GaAlF6 (R-3), Mg on Ga's site, in the growth that favours it most by r²SCAN with HSE06 band edges (remark: further charges may be stable) → formation energy with Fermi level in mid gap -0.29 eV
HSeF (P1, no. 1) by r²SCAN+rVV10 → daylight through a 10 nm film 59 %
SrAgGa2Ge (Imm2, no. 44) by r²SCAN → elastic constant (C44) 20.8 GPa
Bi2TeSe2 (R3m, no. 160), negative charge carriers (e⁻) by r²SCAN + SOC (remark: The undoped crystal's own electrons and holes change the coefficient by 10 μV/K or more up to 10¹⁸ per cm³ at 300 K, up to 10¹⁹ at 600 K and up to 10²⁰ at 900 K, and the second set's often at heavier doping and lower temperature too. Those values hang on the gap, and on giving electrons and holes the same relaxation time. r2SCAN usually makes a gap too narrow. HSE06 gives these bands a gap of 0.05 eV) → Seebeck coefficient at 900 K (doping 1e+18 per cm³) -10 μV/K
TaPd2Au2 (C2/m, no. 12), 197Au Mössbauer parameters by r²SCAN → quadrupole splitting (Au) -0.75 mm/s, field gradient Vzz (Au) -6.14 ×10²¹ V/m², field gradient's asymmetry (Au) 0.96
SiO2 with a PdZr overlayer by r²SCAN (remark: a learned potential made the glass) → unrelaxed work of separation 1.827 J/m²
BaSr7Ca4 (Cm, no. 8) by r²SCAN → plasma frequency 0.77 eV, rms Fermi velocity 1.50 ×10⁵ m/s, resistivity times mean free path 142 ×10⁻¹⁶ Ω m², lowest plasma frequency 0.47 eV, highest plasma frequency 1.10 eV, resistivity times mean free path along best axis 77.4 ×10⁻¹⁶ Ω m²
Ba3Sr2Pt (Immm, no. 71) by r²SCAN → plasma frequency 1.49 eV, rms Fermi velocity 2.52 ×10⁵ m/s, resistivity times mean free path 63.1 ×10⁻¹⁶ Ω m², lowest plasma frequency 1.31 eV, highest plasma frequency 1.59 eV, resistivity times mean free path along best axis 56.3 ×10⁻¹⁶ Ω m²
CoPd5Cu4 (P4/mmm) by r²SCAN + SOC → magnetic anisotropy constant 1.72 MJ/m³, magnetic anisotropy energy 1.4 meV per magnetic atom, magnetic anisotropy field 18 T, magnetic hardness parameter 6.07, bound on the energy product 12 kJ/m³
Pu2N2Se (P-3m1, no. 164) by r²SCAN → electrons per atom (filled shells, Pu 6d) 1.7, band centre from the valence band top (filled shells, Pu 6d) -3.30 eV, electrons per atom (filled shells, Pu 5f) 5.0, band centre from the valence band top (filled shells, Pu 5f) -1.52 eV, electrons per atom (filled shells, N 2p) 3.7, band centre from the valence band top (filled shells, N 2p) -3.00 eV
Li2EuSiSe4 (I-42m, no. 121) by r²SCAN+U → Neel temperature 6.2 K, mean field temperature 8.4 K, Curie Weiss temperature -9.6 K, magnon bandwidth 0.67 meV, fastest magnon speed 0.40 km/s, slowest magnon speed 0.29 km/s
SrPtIO6 (P312, no. 149) by r²SCAN → net magnetic moment 0.00 μB per atom
SrGa2O4 (P21/c, no. 14), Ga-site vacancy (VGa), site multiplicity 4, Wyckoff letter e, coordinates 0.35 0.14 0.57 by r²SCAN with HSE06 band edges (remark: further charges may be stable) → transition level above valence band (+2/+1) 1.05 eV, transition level below conduction band (+2/+1) 3.47 eV, transition level above valence band (+1/0) 1.59 eV, transition level below conduction band (+1/0) 2.93 eV, transition level above valence band (0/-1) 1.81 eV, transition level below conduction band (0/-1) 2.72 eV
Sr2Ir3Sn (R-3m, no. 166) by r²SCAN → quadrupole coupling size (Ir) 358 MHz, highest NQR line (Ir) 179 MHz
Ni2PtSb (P4/mmm) by r²SCAN → field gradient Vzz (Pt) -17.8 ×10²¹ V/m², field gradient's asymmetry (Pt) 0.01
Rb6Co3Cl14 (P1, no. 1) by HSE → sizes of the largest moments within atomic spheres (Co) 3.07 μB, sizes of the largest moments within atomic spheres (Cl) 0.18 μB